DFT results

Task: estimate the BEEF-vdW result for ordered Ta0.5Nb0.5Pt in C2/m.
Answer: volume 16.6 Å³/atom

Q: What does MS-B86bl give for NaLi2AlF6 in R-3?
A: The mean electron mass is 0.64 m_e.

Q: What does hybrid DFT (HSE06) give for KNaCu2Se2 in P-3m1 (-3% biaxial strain parallel to (0001))?
A: The strain normal to the (0001) plane is 2.041 %.

Q: What does DFT (LDA) give for Au3N in Pm-3m?
A: The Poisson's ratio (Hill average) is 0.406, the longitudinal speed of sound in a polycrystal is 3.555 km/s, the transverse speed of sound in a polycrystal is 1.412 km/s and the elastic Debye temperature is 178.6 K.

Task: estimate the DFT (r2SCAN) result for CaNiBN in P4/nmm.
Answer: energy of formation -1.00 eV/atom

Task: estimate the HISS result for CuGePS in R3m.
Answer: volume 18.6 Å³/atom

Task: estimate the hybrid DFT (HSE06) result for Sr2H3Br in P-3m1.
Answer: lowest optical phonon at the zone centre (negative if imaginary) 81.86 cm⁻¹

Q: What does r2SCAN+D3(BJ)-ATM give for HfPd6Zn in P4/mmm (+0.75% biaxial strain parallel to (001))?
A: The volume is 15.1 Å³/atom.

Task: estimate the DFT (r2SCAN) result for SnB2Se4 in I422 (remark: without LO-TO splitting).
Answer: top optical phonon 704 cm-1

Task: estimate the DFT (LDA) result for ordered Hg0.25Zn0.75Te in Amm2.
Answer: lowest optical phonon at the zone centre (negative if imaginary) 21.51 cm⁻¹

Q: What does DFT (r2SCAN) give for Y2AgF8 in C2/m?
A: The density of states within about 0.4 eV of the Fermi level is 0.230 states/eV per atom.

Task: estimate the hybrid DFT (HSE06) result for FeIr2Rh in I-4m2 (at 4 GPa).
Answer: calculated band gap 0.00 eV